Simulation summary

B3LYP-D4/C-PCM predicts that the aqueous oxidation of the Si-H bond of Si-H at a corner of a ten-atom cage cut from silicon and capped with H, as on a (111) face (a cluster model of silicon) by H2O2 with F⁻ (3 further explicit waters, etchant at 1 mol/L, its parts already together, multistep oxidation) (remark: this method missed its lab check) has an increase in Gibbs energy at 25 °C across the pair of points setting the barrier in ωB97M-V of 121.8 kJ mol⁻¹.
B3LYP-D4/C-PCM gives Si–O bond cleavage in Si(OSiH3)F2-OSiH3 (a cluster model of SiO2) by H3PO4 in aqueous solution (1 extra explicit H2O, 1 M etchant, associative mechanism) (remark: this method missed its lab check) an increase in Gibbs energy at 25 °C across the pair of points setting the barrier in ωB97M-V of 57.0 kJ mol⁻¹.
B3LYP-D4/C-PCM predicts that HF-mediated Ge-F bond rupture of Ge(OH)3-F with H3O⁺, in water (extra explicit H2O: 3, etchant: 1 mol/L, preassociated, mechanism: associative) (remark: this method missed its lab check) has an increase in Gibbs energy at 25 °C across the pair of points setting the barrier in ωB97M-V of 29.0 kJ mol⁻¹.
B3LYP-D4/C-PCM gives the Ti-O hydrolysis step in acidic wet etching of TiO2 (modeled by the Ti(OH)3-OTi(OH)3 cluster) with aqueous H3O⁺ (2 additional explicit water molecules, 1 M etchant, hydrolysis) (remark: this method missed its lab check; the metal has fewer neighbors than in many solids, so may react far more easily than its film; the metal may hold too few waters; ωB97M-V's barriers on metals are below measured ones; forms with a further bridge, which can be much lower, were left out) an increase in Gibbs energy at 25 °C across the pair of points setting the barrier in ωB97M-V of 41.9 kJ mol⁻¹.
B3LYP-D4/C-PCM gives the aqueous cleavage of the Si-P bond of SiH2(OH)-PH2 (a cluster model of phosphorus-doped silicon) by F⁻ with NH4⁺ (3 further explicit waters, etchant at 1 mol/L, its parts already together, associative path) (remark: this method missed its lab check) an increase in Gibbs energy at 25 °C across the pair of points setting the barrier in ωB97M-V of 58.1 kJ mol⁻¹.
B3LYP-D4/C-PCM predicts that the aqueous cleavage of the Si-C bond of Si(OSiH3)(OH)2-CH3 (a cluster model of a low-k organosilicate) by two HF (3 further explicit waters, etchant at 1 mol/L, its parts already together, associative path) (remark: this method missed its lab check) has an increase in Gibbs energy at 25 °C across the pair of points setting the barrier in ωB97M-V of 188.1 kJ mol⁻¹.
B3LYP-D4/C-PCM predicts that aqueous scission of the Si-Si bond in SiH2-Si by water, assisted by NH3, on the edge of a 10-atom silicon cage terminated with H, a cluster model of Si (100) (3 more waters included explicitly, 1 mol dm⁻³ etchant, proceeds directly with no adduct) (remark: this method missed its lab check) has an increase in Gibbs energy at 25 °C across the pair of points setting the barrier in ωB97M-V of 95.3 kJ mol⁻¹.
B3LYP-D4/C-PCM predicts that the Si-Si bond of Si(OH)-Si at a corner of an H-terminated ten-atom silicon cluster (a (111) surface model), oxidized by H2O2 in the presence of HF in water (1 mol dm⁻³ preassociated etchant, 3 further water molecules treated explicitly, oxidation in more than one elementary step) (remark: this method missed its lab check) has an increase in Gibbs energy at 25 °C across the pair of points setting the barrier in ωB97M-V of 95.4 kJ mol⁻¹.
B3LYP-D4/C-PCM gives the aqueous In–As oxidation reaction between Br2 and the In(OH)2(H2O)–AsH2 molecular cluster model of InAs (stepwise oxidative pathway, 1 M etchant, 3 added explicit waters) (remark: this method missed its lab check; rough, as its top isn't a saddle; the metal has fewer neighbors than in many solids, so may react far more easily than its film; the metal may hold too few waters; ωB97M-V's barriers on metals are below measured ones) an increase in Gibbs energy at 25 °C across the pair of points setting the barrier in ωB97M-V of 8.6 kJ mol⁻¹.
B3LYP-D4/C-PCM gives the In-N hydrolysis step in acidic wet etching of InN (modeled by the InCl2(H2O)-NHIn(OH)2(H2O) cluster) with aqueous H3O⁺ (3 additional explicit water molecules, 1 M etchant, hydrolysis) (remark: this method missed its lab check; the metal has fewer neighbors than in many solids, so may react far more easily than its film; the metal may hold too few waters; ωB97M-V's barriers on metals are below measured ones; forms with a further bridge, which can be much lower, were left out) an increase in Gibbs energy at 25 °C across the pair of points setting the barrier in ωB97M-V of 68.6 kJ mol⁻¹.
B3LYP-D4/C-PCM predicts that the aqueous cleavage of the Si-H bond of Si(SiH3)3-H (a cluster model of silicon) by OH⁻ (no further explicit waters, etchant at 1 mol/L, associative path) (remark: this method missed its lab check; with so few waters the barrier may be far off) has an increase in Gibbs energy at 25 °C across the pair of points setting the barrier in ωB97M-V of 48.4 kJ mol⁻¹.
B3LYP-D4/C-PCM predicts that the aqueous reaction Si(NH2)3-NH2 + HF2⁻ (Si–N scission, SiN_x cluster model) (6 extra explicit H2O, [etchant] = 1 M, associative pathway) (remark: this method missed its lab check; ωB97M-V's Si-N barriers are far below those from measured etch rates) has an increase in Gibbs energy at 25 °C across the pair of points setting the barrier in ωB97M-V of 16.7 kJ mol⁻¹.
B3LYP-D4/C-PCM predicts that the aqueous cleavage of the Si-Sb bond of Si(OH)3-SbH2 (a cluster model of antimony-doped silicon) by HF2⁻ (3 further explicit waters, etchant at 1 mol/L, associative path) (remark: this method missed its lab check) has an increase in Gibbs energy at 25 °C across the pair of points setting the barrier in ωB97M-V of 60.1 kJ mol⁻¹.
B3LYP-D4/C-PCM predicts that the water-only wet step that hydrolyses the Si-O bond of Si(CH2Cl)(CH3)2-OSiH3 (silylated oxide or low-k film cluster model) (associative pathway in pure water, 3 extra explicit H2O) (remark: this method missed its lab check) has an increase in Gibbs energy at 25 °C across the pair of points setting the barrier in ωB97M-V of 146.1 kJ mol⁻¹.
B3LYP-D4/C-PCM gives aqueous-phase rupture of the Si-H bond of the Si model Si(SiH3)F2-H by HF accompanied by H3O⁺ (extra explicit H2O: 3, etchant: 1 mol/L, preassociated, mechanism: associative) (remark: this method missed its lab check) an increase in Gibbs energy at 25 °C across the pair of points setting the barrier in ωB97M-V of 80.2 kJ mol⁻¹.
B3LYP-D4/C-PCM predicts that the NbO(OH)2-NHNbO(OH)2 + H2O2 reaction (aq, Nb–N cleavage, O–O retained, cluster model of oxidized Nb nitride surface) (microsolvated by 3 extra waters, 1 mol/L etchant, metal binds the entering ligand first) (remark: this method missed its lab check; the metal has fewer neighbors than in many solids, so may react far more easily than its film; the metal may hold too few waters; ωB97M-V's barriers on metals are below measured ones; forms with a further bridge, which can be much lower, were left out) has an increase in Gibbs energy at 25 °C across the pair of points setting the barrier in ωB97M-V of 11.2 kJ mol⁻¹.